Crystal, Symmetry, Case, Functional, Remark, Result
tetragonal AuMgCu2, "P4/mmm, #123", -, LAK, -, ΔEf -0.18 eV atom⁻¹
tetragonal Al4NP2Bi, "P-4m2, #115", -, BEEF-vdW, -, DOS near EF (about ±0.2 eV) 0.160 states/eV per atom
trigonal Rb2LaAgI6, "P-3m1, #164", -, HSE, -, ΔEf -1.49 eV atom⁻¹
Ca3In6Bi2Sb, C2/m, -, r²SCAN, -, calculated density 6.737 g/cm3; nearest-neighbor distance averaged over all atoms 3.245 Å; unit-cell edge length a 12.17 Å; lattice parameter b 6.583 Å; c 8.348 Å; cell angle beta (conventional cell) 96.25 degrees
NbV3Ni2, Fmm2, -, HSE, -, V/N 13.2 Å^3/atom
cubic TiFeNiAl, "F-43m, #216", -, GGA-PBEsol, -, lowest optical phonon frequency at Γ (imaginary shown as negative) 220.6 cm^-1
cubic Zn4OTe3, "P-43m, #215", "+3% (001) biaxial strain, out-of-plane dimension fixed", HSE, without LO-TO splitting, highest-frequency Γ mode without LO–TO splitting 300 cm^-1
cubic MgTaF6, "Fm-3m, #225", -, PET-OMat-S (machine-learned potential), without LO-TO splitting, highest-frequency Γ mode without LO–TO splitting 660 cm^-1
ZnTaVO6, P1, +1% biaxial strain in the (001) plane, GGA-PBEsol, -, lowest optical phonon frequency at Γ (imaginary shown as negative) 61.98 cm^-1; mean high-frequency relative permittivity 3.986; directionally averaged long-wavelength refractive index 1.997
triclinic Ti5Mo, "P-1, #2", -, r²SCAN, -, unit-cell edge length a 2.870 Å; lattice parameter b 5.422 Å; c 6.932 Å; calculated density 5.522 g/cm3; nearest-neighbor distance averaged over all atoms 2.637 Å
KRbLaYTe2S2, P2/m, -, HISS, -, incompressibility 33 GPa
Ni2GaAl, P4/mmm, -, GGA-PBEsol, -, basal-plane ρλ 7.091 10⁻¹⁶ Ω m²; c-axis resistivity–mean free path product 7.608 10⁻¹⁶ Ω m²
LiScC, F-43m, -1% uniaxial strain along [111], HSE, -, "calculated direct gap Eg,dir 1.698 eV"
rhombohedral WRu3Si4, "R3, #146", -, r²SCAN, -, lowest optical phonon frequency at Γ (imaginary shown as negative) 139.8 cm^-1
trigonal HfTa2W3, "P-3m1, #164", -, r²SCAN, -, calculated density 17.55 g/cm3; nearest-neighbor distance averaged over all atoms 2.766 Å; unit-cell edge length a 4.618 Å; c 5.595 Å; average nearest-neighbor distance at the 8-coordinate Hf site 2.829 Å
orthorhombic Y2Mn2CoRuGe4, "C222, #21", -, HSE, -, ΔEf -0.64 eV atom⁻¹
hexagonal RbZnAs, "P63/mmc, #194", -, vdW-DF-cx, -, "calculated direct gap Eg,dir 0.383 eV"
hexagonal ordered Si0.5Ge0.5, "P-6m2, #187", +1% biaxial strain parallel to (0001), GGA-PBEsol, -, "calculated direct gap Eg,dir 0.315 eV"
tetragonal PtZnSi4N4, "P42/mcm, #132", -, r²SCAN+D3(BJ), -, lowest optical phonon frequency at Γ (imaginary shown as negative) -42.94 cm^-1; mean high-frequency relative permittivity 4.491; directionally averaged long-wavelength refractive index 2.119
trigonal CdMg2O3, "P3m1, #156", -, GGA-PBEsol, -, V/N 13.2 Å^3/atom
trigonal NaCaLaF6, "P3, #143", -3% biaxial strain parallel to (0001), GGA-PBEsol, -, ε(0) 9.7
PtCoO2 delafossite, -, +2.4% biaxial strain parallel to (0001), vdW-DF-C09, -, V/N 10.5 Å^3/atom
tetragonal SrCo2In2, "I4/mmm, #139", -, GGA-PBEsol, -, calculated density 7.287 g/cm3; nearest-neighbor distance averaged over all atoms 2.585 Å; unit-cell edge length a 4.398 Å; c 10.25 Å; average nearest-neighbor distance at the 5-coordinate Co site 2.554 Å
orthorhombic Y2NiAg, "Amm2, #38", under +4.5% shear between [001] and [100], r²SCAN, -, nearest-neighbor distance averaged over all atoms 2.844 Å; shortest Y–neighbor distance in the first coordination shell 2.932 Å; longest Y–X distance (X = first-shell neighbor) 3.083 Å
Ta4CoSi, I422, "+1.6% uniaxial strain along [110], other dimensions held", HSE, -, lowest optical phonon frequency at Γ (imaginary shown as negative) 81.75 cm^-1
rhombohedral ordered HgS0.2Se0.2Te0.6, "R3m, #160", "uniaxial ε_[0001] = +2%, ε⊥ = 0", r²SCAN, without LO-TO splitting, highest-frequency Γ mode without LO–TO splitting 233 cm^-1
orthorhombic Hf3MoIr2, "Cmmm, #65", -, r²SCAN, without LO-TO splitting, highest-frequency Γ mode without LO–TO splitting 208 cm^-1
monoclinic MnHgCl2, "C2/m, #12", +1.6% biaxial strain parallel to (010), SevenNet-0 (machine-learned potential), doubtful: it relaxed to a cell whose proportions differ from the given one's by over 8%, maximum zone-centre vibrational frequency of the computational cell 234.4 cm^-1; strain energy Es 0.906 meV atom⁻¹; average in-plane stress (tensile positive) 0.275 GPa
tetragonal Ag2Cu2TiSe4, "I-42m, #121", -, GGA-PBEsol, -, electron effective mass m* 0.61 m_e
Ag2Ga2SeSTe2, C2, -, HSE, -, lowest optical phonon frequency at Γ (imaginary shown as negative) 29.51 cm^-1
tetragonal K2ScCl5, "P4/mmm, #123", -, GGA-PBEsol, doubtful, mh* (harmonic average over directions) 1.414 m_e
MAX-phase Zr2InN, -, -, GGA-PBEsol, -, lowest optical phonon frequency at Γ (imaginary shown as negative) 66.10 cm^-1